Q: What does CCSD(T)//ωB97X-D3(BJ) give for the process e⁻ + SiCl(OH) → SiCl⁻ + OH (DEA, gas phase) (remark: not checked against measurements)?
A: The thermochemical onset at 0 K is 4.08 eV.

Task: estimate the transition-state theory on rev-vdW-DF2//r2SCAN+rVV10 result for bis(tert-butylimido)bis(dimethylamido)molybdenum adsorbed on a full inhibitor layer of 3-hexyne (bound by hexyne → C6H9* + ½ H2; 3.4 per nm²) on clean (110) surface of tungsten (supercell area 1.48 nm², p_gas = 10 Pa) (remark: not checked against measurements; its electronic state is in doubt; with estimated vibrations).
Answer: log10 of the equilibrium site occupancy (fraction of sites) by the intact molecule at 250 °C, neglecting reactions -9.8

Q: What does CCSD(T)//ωB97X-D3(BJ) give for gaseous SiF2(NEt2) (name: (diethylamido)difluorosilicon) (remark: not checked against measurements; spin-contaminated)?
A: The vertical ionization potential is 8.06 eV.

Q: What does BEEF-vdW on rescaled rev-vdW-DF2 geometries give for Zn in place of one Ir atom 4.6 Å below the stepped Ir(211) surface (remark: the same calculation in rev-vdW-DF2 missed its lab check on pure metals)?
A: The formation energy of substitutional Zn on the Ir site (referenced to the elemental solids) is 0.08 eV.

Task: estimate the r2SCAN with HSE06 band edges result for Co on the Mg site in magnesia (MgO) (No. 225) (remark: this method missed its lab check on levels).
Answer: ZPL energy for hole capture by the -1 charge state 4.84 eV, structural relaxation energy after a defect of charge -1 captures a hole 1.14 eV, mean phonon energy Eph for capture of a hole by the -1 charge state 75 meV, lower bound on the electron–phonon coupling strength (Huang–Rhys S) for hole capture at defect charge -1 15.2, ΔEb (classical, nonradiative hole capture, q = -1) 2.99 eV and free-to-bound emission linewidth at 300 K (hole capture in charge state -1) 0.73 eV

Q: What does ωB97M-V//ωB97X-D3(BJ) give for the gas-phase dissociation Ta(NMe2)3 → Ta(NMe2)2 + NMe2 (remark: not checked against measurements)?
A: The bond dissociation energy (BDE) at 0 K is 3.67 eV.

Q: What does harmonic transition-state theory on optB88-vdW//rev-vdW-DF2 give for the reaction CH3CH(CH3)CH3* → CH3CH(CH2)CH3* + H* on Al-terminated θ-CuAl2(001) (remark: the same calculation in rev-vdW-DF2 missed its lab check on barriers)?
A: The log10 of the forward rate coefficient in s⁻¹ at 200 °C is -2.7, the log10 of the forward rate coefficient in s⁻¹ at 300 °C is -0.1, the log10 of the forward rate coefficient in s⁻¹ at 400 °C is 1.7, the lg(k_rev/s⁻¹) at 300 °C, site-normalised, unit coverages is 1.9 and the base-10 logarithm of the reactive sticking coefficient at 300 °C is -11.7.

Task: estimate the scalar-relativistic r2SCAN result for an isolated Cs⁰–Bi⁰ atom pair (unrestricted formalism, lowest electronic state obtained).
Answer: net number of unpaired spins at a separation of 1 Å 0.00, net number of unpaired spins at a separation of 1.1 Å 0.00, net number of unpaired spins at a separation of 1.2 Å 0.00, net number of unpaired spins at a separation of 1.3 Å 0.00, net number of unpaired spins at a separation of 1.4 Å 0.00 and net number of unpaired spins at a separation of 1.5 Å 0.00

Q: What does r²SCAN give for (Al, Mo) co-doped monoclinic ZrO2 (P21/c) with 12.5% Al and 6.25% Mo on the cation sites (0 GPa, Zr26Al4Mo2O64 quasirandom supercell, single configuration) (remark: the monoclinic phase is strongly distorted)?
A: The average clamped static dielectric constant is 22.0, the ε_min^S (static, smallest principal value) is 16.6, the intermediate principal value of the clamped static dielectric tensor is 22.3 and the highest principal static relative permittivity at constant strain is 27.2.

Task: estimate the r²SCAN result for an O atom (bonded to 1 In, 1 Ga and 1 Zn; 2.92 Å from the defect) at an O vacancy holding one H (charge +1; as H on metal; the missing O was bonded to 1 In, 2 Ga and 1 Zn; nearest metals Ga at 1.7 Å, In at 2.5 Å, Ga at 2.6 Å, Zn at 2.7 Å and Ga at 3.4 Å) in InGaZnO4 (amorphous, low density, 5.53 g/cm³) (remark: not checked against measurements; a learned potential made the glass; without the cell's charged background, about 0.2 eV higher per unit of positive charge; with the core hole its sign may differ).
Answer: initial-state contribution to the O 1s binding energy shift from the average over O atoms in the defect-free film -0.75 eV and O 1s binding energy shift without final-state effects, relative to the same atom in the absence of the defect -0.32 eV

Q: What does harmonic transition-state theory on optB88-vdW//rev-vdW-DF2 give for the reaction Ru(chd)* → Ru* + chd* on Al-terminated RuAl(100) (chd: 1,3-cyclohexadiene) (remark: the same calculation in rev-vdW-DF2 missed its lab check on barriers; only an estimate, as no saddle converged)?
A: The log10 of the forward rate coefficient in s⁻¹ at 200 °C is -3.4, the log10 of the forward rate coefficient in s⁻¹ at 300 °C is -0.7, the log10 of the forward rate coefficient in s⁻¹ at 400 °C is 1.3 and the lg(k_rev/s⁻¹) at 300 °C, site-normalised, unit coverages is 6.3.

Q: What does DD-r2SCAN give for a C self-interstitial in 4H-carborundum (No. 186) (spin magnetic moments of 2 and 1 μB in charge states 0 and -1, respectively, metastable in charge state -1) (remark: the spin is unsure; such values missed their lab check)?
A: The vertical emission energy for radiative capture of an electron by the defect in charge state 0 is 0.14 eV, the vertical electron photoionization energy of the defect in charge state -1 is 0.84 eV, the photon energy of vertical emission on hole capture at charge -1, if radiative is 2.67 eV and the vertical valence-band-to-defect transition energy, initial charge 0 is 3.36 eV.

Q: What does optB88-vdW//rev-vdW-DF2 give for N(CH3)2(a) → CH3NCH2(a) + H(a) on CoSi(100)-Co/Si (remark: the same calculation in rev-vdW-DF2 missed its lab check)?
A: The activation energy from the adsorbed reactant is 0.90 eV.

Task: estimate the DLPNO-CCSD(T)/CBS//B3LYP-D4 plus ωB97M-V/SMD solvation result for aqueous-phase HF2⁻-induced scission of the silicon–oxygen bond in Si(OH)3-OPO(OH)2 (a cluster representing phosphorus-doped silica glass) (3 extra explicit H2O, [etchant] = 1 M, associative pathway) (remark: this method missed its lab check).
Answer: complexation free energy at 25 °C (reactant complex minus separated reactants) -13.7 kJ/mol, free energy of activation from the separated reactants to the first transition state at 25 °C (Si–F bond formation with 2 hydrogen transfers) 12.3 kJ/mol, Gibbs energy of the addition intermediate at 25 °C measured from the isolated reactants -34.6 kJ/mol, Gibbs free energy of TS2 (Si–O bond cleavage) relative to the separated reactants at 25 °C -3.4 kJ/mol and Gibbs energy ΔG of the post-reactive complex relative to the reactants at infinite separation (25 °C) -28.8 kJ/mol

Task: estimate the CCSD(T)//PBE0-D3(BJ) result for the gas-phase reaction Sn(SiH3)4 → Sn(SiH3)3 + SiH3.
Answer: bond dissociation enthalpy, ΔH_298 265.9 kJ/mol

Q: What does harmonic transition-state theory on optB88-vdW//rev-vdW-DF2 give for the reaction Rh(acac)(CO)2* → Rh(CH3C(O)CHC(CH2)O)(CO)2* + H* on Rh(111) precovered with 23.5 B per nm² (1.57 nm² cell, acac: acetylacetonate) (remark: the same calculation in rev-vdW-DF2 missed its lab check on clean surfaces' barriers; the surface itself rearranges; the layer has a lower arrangement that the search missed; the barrier may be too high, as the path starts above the reactants' lowest state; the search may have missed a lower arrangement of the layer; may be too fast, as any rise to the separated fragments isn't counted)?
A: The log10 of the forward rate coefficient in s⁻¹ at 200 °C is -10.7, the log10 of the forward rate coefficient in s⁻¹ at 300 °C is -6.8 and the log10 of the forward rate coefficient in s⁻¹ at 400 °C is -4.0.